According to transition-state theory on r2SCAN+rVV10, the reaction Mo(CO)6 → Mo(CO)5* + CO on hydroxylated SiO2(101) in the α-cristobalite phase with 4.9 single (Q³) silanol sites per nm² (1.63 nm² cell, gas at 10 Pa) (remark: this method missed its lab check on sticking probabilities) has a base-10 logarithm of the per-site net rate in s⁻¹ at 150 °C, assuming no competing reactions of -9.7, a base-10 logarithm of the per-site net rate in s⁻¹ at 250 °C, assuming no competing reactions of -7.8, a base-10 logarithm of the per-site net rate in s⁻¹ at 350 °C, assuming no competing reactions of -6.5 and a base-10 logarithm of the per-site net rate in s⁻¹ at 450 °C, assuming no competing reactions of -5.5. According to r2SCAN+rVV10, the reaction Si-H* + MoOCl4 → Si-MoOCl3* + HCl on dimerized Si(100)-(2×1) slab bearing one NH2 per dimer along one side of the row and one H per dimer along the other (1.18 nm² cell) has a Mo–Si separation at the saddle point for the bond that forms of 2.73 Å, a Si–H separation at the saddle point for the bond that breaks of 1.83 Å, a Mo–Cl separation at the saddle point for the bond that breaks of 2.95 Å and a lower bound on the magnitude of the imaginary vibrational frequency at the transition state of 545 cm-1. According to r2SCAN+rVV10, H2O adsorbed on a full inhibitor layer of butyltrihydroxysilane (bound by Si(nBu)(OH)3 + NH2* → SiC4H11O3* + NH3; 3.4 per nm²) on a-Si3N4 with 4.3 NH2/nm² and 4.3 NH/nm² (1.16 nm² cell) (remark: this method missed its lab check on layers' densities and losses; one patch of a glass that a learned potential made; the slab has a lower form) has an adsorption energy of the intact molecule, negative when bound of -0.54 eV. At the ωB97M-V//r2SCAN+rVV10 level, the reaction HfCl4 → HfCl3* + Cl* at a full inhibitor layer of 1,3-dimethylimidazol-2-ylidene (bound by IMe + H* → C5H9N2*; 0.8 per nm²) on amorphous HfO2 with 6.7 OH per nm² (1.19 nm² cell) (remark: not checked against measurements; in the adsorbed product the ligand only bridges to the surface; one patch of a glass that a learned potential made) shows a ΔEr for forming the adsorbed products from the non-interacting reactants of -3.17 eV.